Calculated properties

optB88-vdW predicts that Sc3Hf2AlRh6 [Immm] (remark: doubtful: it includes the strain energy of another functional's geometry) has an energy of mixing from ScHfRh2 and ScAlRh2 in the Fm-3m structure of 15.56 meV/atom.